* Sc₃Ga₄Ge₂ (P6̄2m): r2SCAN average net Bader charge per Sc atom 1.45 e, average net Bader charge per Ga atom -0.39 e, average net Bader charge per Ge atom -1.41 e
* Ni2PdTe2 (C2/c): r2SCAN average net Bader charge per Ni atom 0.13 e, average net Bader charge per Pd atom -0.23 e, average net Bader charge per Te atom -0.02 e
* CsKGa₂Cl₈ (R3̄): r2SCAN+rVV10 average net Bader charge per Cs atom 0.89 e, average net Bader charge per K atom 0.88 e, average net Bader charge per Ga atom 1.65 e, average net Bader charge per Cl atom -0.63 e
* CeTh₄O₁₀ (R3̄m): r2SCAN average net Bader charge per Ce atom 2.40 e, average net Bader charge per Th atom 2.77 e, average net Bader charge per O atom -1.35 e
* ScCo₂B₄ (Immm): r2SCAN average net Bader charge per Sc atom 1.57 e, average net Bader charge per Co atom 0.27 e, average net Bader charge per B atom -0.53 e
* SrNi₂In₉ (P6/mmm): r2SCAN average net Bader charge per Sr atom 1.40 e, average net Bader charge per Ni atom -0.54 e, average net Bader charge per In atom -0.04 e
* SrCa₇Mn₆Fe₂O₂₄ (Amm2): r2SCAN+U average net Bader charge per Sr atom 1.60 e, average net Bader charge per Ca atom 1.61 e, average net Bader charge per Mn atom 2.01 e, average net Bader charge per Fe atom 1.98 e, average net Bader charge per O atom -1.20 e
* C2H5Cd2N5O8S2 (P-1): r2SCAN+rVV10 average net Bader charge per Cd atom 1.43 e, average net Bader charge per C atom 1.70 e, average net Bader charge per O atom -1.41 e, average net Bader charge per N atom -1.12 e, average net Bader charge per H atom 0.49 e, average net Bader charge per S atom 4.07 e
* Ca2LaGa6 (P6/mmm): r2SCAN average net Bader charge per Ca atom 1.41 e, average net Bader charge per La atom 1.46 e, average net Bader charge per Ga atom -0.71 e
* ScZrPt₂Zn₂ (P3̄m1): r2SCAN average net Bader charge per Sc atom 1.61 e, average net Bader charge per Zr atom 1.70 e, average net Bader charge per Pt atom -1.70 e, average net Bader charge per Zn atom 0.04 e
* BaLa₂Ag (P4mm): r2SCAN average net Bader charge per Ba atom 0.88 e, average net Bader charge per La atom 0.25 e, average net Bader charge per Ag atom -1.38 e
* Li₂Cr₃WO₈ (Cc): r2SCAN+U average net Bader charge per Li atom 0.89 e, average net Bader charge per Cr atom 1.85 e, average net Bader charge per W atom 2.90 e, average net Bader charge per O atom -1.28 e
* Ti₃VNi₁₂ (P4/mmm): r2SCAN average net Bader charge per Ti atom 1.46 e, average net Bader charge per V atom 1.14 e, average net Bader charge per Ni atom -0.46 e
* Rb₂Pb(SeO₄)₂ (R3̄m): r2SCAN average net Bader charge per Rb atom 0.89 e, average net Bader charge per Pb atom 1.55 e, average net Bader charge per Se atom 2.95 e, average net Bader charge per O atom -1.15 e
* C₄H₇NO₄ (P2₁): r2SCAN+rVV10 average net Bader charge per C atom 0.94 e, average net Bader charge per H atom 0.35 e, average net Bader charge per O atom -1.26 e, average net Bader charge per N atom -1.18 e
* RbPdPaS₃ (Cmcm): r2SCAN+rVV10 average net Bader charge per Rb atom 0.82 e, average net Bader charge per Pd atom -0.03 e, average net Bader charge per Pa atom 2.23 e, average net Bader charge per S atom -1.01 e
* VMn₃Ga₂C₂ (P3m1): r2SCAN average net Bader charge per V atom 1.21 e, average net Bader charge per Mn atom 0.84 e, average net Bader charge per Ga atom -0.38 e, average net Bader charge per C atom -1.48 e
* Ti₅CO₂N₂ (R3̄m): r2SCAN average net Bader charge per Ti atom 1.75 e, average net Bader charge per C atom -2.03 e, average net Bader charge per O atom -1.48 e, average net Bader charge per N atom -1.88 e
* K₃La₂AcSe₆ (C2/m): r2SCAN+rVV10 average net Bader charge per K atom 0.80 e, average net Bader charge per La atom 1.86 e, average net Bader charge per Ac atom 2.00 e, average net Bader charge per Se atom -1.35 e
* MgRhCu (Imma): r2SCAN average net Bader charge per Mg atom 1.60 e, average net Bader charge per Rh atom -1.30 e, average net Bader charge per Cu atom -0.30 e
* YZn₁₁Ga (C2/m): r2SCAN average net Bader charge per Y atom 1.60 e, average net Bader charge per Zn atom -0.12 e, average net Bader charge per Ga atom -0.27 e
* Na4Sc3CrSe8 (R-3m): r2SCAN average net Bader charge per Na atom 0.86 e, average net Bader charge per Sc atom 1.82 e, average net Bader charge per Cr atom 1.32 e, average net Bader charge per Se atom -1.28 e
* SbAsP₂ (R3m): r2SCAN+rVV10 average net Bader charge per Sb atom 0.52 e, average net Bader charge per As atom 0.08 e, average net Bader charge per P atom -0.30 e
* Sb₂Te₂S (Pnma): r2SCAN+rVV10 average net Bader charge per Sb atom 0.80 e, average net Bader charge per Te atom -0.38 e, average net Bader charge per S atom -0.85 e
* YCuGa₂ (Cmcm): r2SCAN average net Bader charge per Y atom 1.60 e, average net Bader charge per Cu atom -0.62 e, average net Bader charge per Ga atom -0.49 e
* InBO₂ (P4₁): r2SCAN average net Bader charge per In atom 0.78 e, average net Bader charge per B atom 2.42 e, average net Bader charge per O atom -1.60 e
* CaMgSi (P6̄2m): r2SCAN average net Bader charge per Ca atom 1.34 e, average net Bader charge per Mg atom 1.45 e, average net Bader charge per Si atom -2.79 e
* TiNbMoMn (F4̄3m): r2SCAN average net Bader charge per Ti atom 1.17 e, average net Bader charge per Nb atom 0.37 e, average net Bader charge per Mo atom -1.04 e, average net Bader charge per Mn atom -0.49 e
* C₄H₃BrClN₃ (P2₁/c): r2SCAN+rVV10 average net Bader charge per C atom 0.77 e, average net Bader charge per H atom 0.37 e, average net Bader charge per N atom -1.30 e, average net Bader charge per Br atom -0.03 e, average net Bader charge per Cl atom -0.24 e
* Zr₆CBr₁₂ (R3̄): r2SCAN+rVV10 average net Bader charge per Zr atom 1.74 e, average net Bader charge per C atom -2.52 e, average net Bader charge per Br atom -0.66 e
* Ba₃(UO₂)₂(As₂O₇)(AsO₄)₂ (C2/c): r2SCAN average net Bader charge per Ba atom 1.71 e, average net Bader charge per U atom 3.08 e, average net Bader charge per As atom 2.80 e, average net Bader charge per O atom -1.18 e
* Ba₂LaReO₆ (Fm3̄m): r2SCAN average net Bader charge per Ba atom 1.59 e, average net Bader charge per La atom 2.04 e, average net Bader charge per Re atom 2.59 e, average net Bader charge per O atom -1.30 e